Simulation summary

When a Si atom (bonded to 1 H at 1.49 Å and 3 Si at 2.31 to 2.33 Å; bonded to the added H; 2.1 Å into the Si from the interface) at a Si vacancy with added H (charge 0; spin moment 1 μB; 3.0 Å into the Si from the interface) in a stack of SiO2 on Si(001) (model 3) is calculated with PBEsol ΔSCF on HSE06 geometries (remark: atoms' shifts narrowly missed their lab check; one small model of the interface; the mean of any spin-split line; atoms move off their sites; the frozen core made Si's shifts 12% too large in test molecules), the Si 2p binding energy minus its mean over interior atoms of the silicon without the defect is -0.20 eV.
When a Si atom (bonded to 3 O at 1.58 to 1.60 Å and 1 H at 1.60 Å; bonded to the added H; 1.9 Å into the amorphous SiO2 from the interface at the Ga face (0001) of GaN) at an O vacancy with added H (charge +1; 0.9 Å into the amorphous SiO2 from the interface at the Ga face (0001) of GaN) in a stack of SiO2 on the polar faces of GaN is calculated with PBEsol ΔSCF on HSE06 geometries (remark: atoms' shifts narrowly missed their lab check; one small model of the interface; the frozen core made Si's shifts 12% too large in test molecules), the Si 2p CLS vs. the same atom with the defect absent is 0.67 eV, the initial-state part of the defect-induced Si 2p BE shift (same atom, with vs. without the defect) is 0.90 eV and the Si 2p chemical shift due to final-state effects, relative to the same atom in the defect-free system is -0.23 eV.